Computed values

amorphous In-Ga oxide (In:Ga = 1:5), O atom (bonded to 1 In and 2 Ga; 3.02 Å from the defect) at an O vacancy holding one H (charge +1; as H on metal; the missing O was bonded to 1 In and 2 Ga; nearest metals Ga at 1.6 Å, In at 2.3 Å, Ga at 2.7 Å, Ga at 2.9 Å and Ga at 3.2 Å) | HSE06 on r2SCAN geometries (remark: such values missed their lab check; a learned potential made the glass; includes a lasting rearrangement of the glass) | nuclear quadrupole coupling constant C_Q of ¹⁷O: 5.27 MHz
amorphous gallium zinc oxide with an atomic Ga:Zn ratio of 1:2, O atom (bonded to 1 Ga and 3 Zn; 3.87 Å from the defect) at an O vacancy (charge 0; the missing O was bonded to 1 Ga and 3 Zn; nearest metals Ga at 1.4 Å, Zn at 1.6 Å, Zn at 2.2 Å, Zn at 2.3 Å and Zn at 3.2 Å) | HSE06 on r2SCAN geometries (remark: such values missed their lab check; a learned potential made the glass) | nuclear quadrupole coupling constant C_Q of ¹⁷O: 3.14 MHz
amorphous oxide with a metal composition of In:Ga:Zn = 3:2:1, O atom (bonded to 2 Ga and 1 Zn; 3.53 Å from the defect) at an O vacancy holding one H (charge -1; as H on metal; the missing O was bonded to 2 In, 1 Ga and 1 Zn; nearest metals Ga at 1.6 Å, In at 2.1 Å, In at 2.2 Å, Zn at 2.9 Å and Zn at 3.0 Å) | HSE06 on r2SCAN geometries (remark: such values missed their lab check; a learned potential made the glass; it may ionize in a larger cell; metals trap two of the electrons, and in HSE06 such forms are almost never as stable as charge +1) | nuclear quadrupole coupling constant C_Q of ¹⁷O: 5.60 MHz
amorphous oxide with a metal composition of In:Ga:Zn = 1:3:6, O atom (bonded to 2 Ga and 1 Zn at 1.84 to 2.16 Å), defect-free, quenched sample 5 | HSE06 on r2SCAN geometries (remark: such values missed their lab check; a learned potential made the glass; the sign means little, as η is near 1) | nuclear quadrupole coupling constant C_Q of ¹⁷O: 4.63 MHz
amorphous Ga2O3, O atom (bonded to 3 Ga; 3.99 Å from the defect) at an O vacancy holding two H (charge +2; as one H on metal and a hydroxyl; the missing O was bonded to 3 Ga; nearest metals Ga at 1.8 Å, Ga at 1.9 Å, Ga at 2.3 Å, Ga at 3.0 Å and Ga at 3.7 Å) | HSE06 on r2SCAN geometries (remark: such values missed their lab check; a learned potential made the glass) | nuclear quadrupole coupling constant C_Q of ¹⁷O: 4.41 MHz
amorphous oxide with a metal composition of In:Ga:Zn = 3:1:1, O atom (bonded to 4 In; 2.99 Å from the defect) at an O vacancy (charge +2; the missing O was bonded to 3 In; nearest metals In at 2.4 Å, In at 2.5 Å, In at 3.0 Å, Zn at 3.1 Å and In at 3.2 Å) | LAK on r2SCAN geometries (remark: such values missed their lab check; a learned potential made the glass) | nuclear quadrupole coupling constant C_Q of ¹⁷O: -3.08 MHz
amorphous In-Zn oxide (In:Zn = 2:1), O atom (bonded to 2 In and 1 Zn at 2.02 to 2.34 Å), defect-free, quenched sample 6 | HSE06 on r2SCAN geometries (remark: such values missed their lab check; a learned potential made the glass) | nuclear quadrupole coupling constant C_Q of ¹⁷O: -5.52 MHz
amorphous indium gallium oxide with an atomic In:Ga ratio of 2:1, O atom (bonded to 2 In and 1 Ga; 2.30 Å from the defect) at interstitial H (charge +1; as a hydroxyl; nearest metals In at 2.4 Å, In at 2.4 Å, In at 3.0 Å, Ga at 3.1 Å and Ga at 3.1 Å) | HSE06 on r2SCAN geometries (remark: such values missed their lab check; a learned potential made the glass) | nuclear quadrupole coupling constant C_Q of ¹⁷O: 6.15 MHz
amorphous gallium zinc oxide with an atomic Ga:Zn ratio of 1:1, O atom (bonded to 3 Ga and 1 Zn; 3.78 Å from the defect) at interstitial H (charge -1; as a hydroxyl; nearest metals Zn at 2.2 Å, Zn at 2.3 Å, Ga at 2.4 Å, Ga at 2.5 Å and Zn at 2.6 Å) | LAK on r2SCAN geometries (remark: such values missed their lab check; a learned potential made the glass; metals trap two of the electrons; includes a lasting rearrangement of the glass; the sign means little, as η is near 1) | nuclear quadrupole coupling constant C_Q of ¹⁷O: -2.57 MHz
amorphous oxide with a metal composition of In:Ga:Zn = 1:3:2, O atom (bonded to 1 In, 2 Ga and 1 Zn; 2.37 Å from the defect) at an O vacancy holding two H (charge 0; as two H on metals; the missing O was bonded to 2 Ga and 2 Zn; nearest metals Zn at 1.9 Å, Ga at 2.0 Å, Ga at 2.1 Å, Zn at 2.4 Å and Zn at 3.4 Å) | r2SCAN (remark: such values missed their lab check; a learned potential made the glass) | nuclear quadrupole coupling constant C_Q of ¹⁷O: 3.43 MHz | quadrupolar asymmetry parameter ηQ: 0.37
amorphous oxide with a metal composition of In:Ga:Zn = 3:1:2, O atom (bonded to 3 In and 1 Ga; 3.23 Å from the defect) at an O vacancy (charge 0; the missing O was bonded to 1 In and 2 Zn; nearest metals Zn at 1.7 Å, Zn at 1.8 Å, In at 1.8 Å, In at 3.2 Å and Ga at 3.5 Å) | LAK on r2SCAN geometries (remark: such values missed their lab check; a learned potential made the glass) | nuclear quadrupole coupling constant C_Q of ¹⁷O: 2.80 MHz
amorphous In-Ga-Zn oxide (In:Ga:Zn = 2:3:1), O atom (bonded to 2 In and 1 Ga at 1.89 to 2.19 Å), defect-free, quenched sample 6 | HSE06 on r2SCAN geometries (remark: such values missed their lab check; a learned potential made the glass) | nuclear quadrupole coupling constant C_Q of ¹⁷O: -3.61 MHz